Simulation summary

## HfS2 (P-3m1) with Nb on 11.1% of the Hf sites (1.7×10²¹ cm⁻³), bulk layered crystal, periodic array of neutral dopants, at the undoped r2SCAN+rVV10 lattice, no spin-orbit coupling
HSE06 on r2SCAN+rVV10 geometries results
remark: not checked against measurements; its carriers are neither clearly free nor bound
mean energy of the lowest minority-spin Nb d level in the conduction band (above the valence band edge): 2.43 eV
bottom of the lowest minority-spin Nb d level in the conduction band (above the valence band edge): 2.35 eV
top of the lowest minority-spin Nb d level in the conduction band (above the valence band edge): 2.51 eV
filling of the lowest minority-spin Nb d level in the conduction band: 0.0 %
share on Nb of the lowest minority-spin Nb d level in the conduction band: 48 %